{"compound": "amorphous Ga-Zn oxide (Ga:Zn = 1:2)", "system": "O atom (bonded to 1 Ga and 2 Zn at 1.82 to 2.02 Å), defect-free, quenched sample 3", "method": "HSE06 on r2SCAN geometries", "remark": "such values missed their lab check; a learned potential made the glass", "nuclear quadrupole coupling constant C_Q of ¹⁷O [MHz]": -5.29}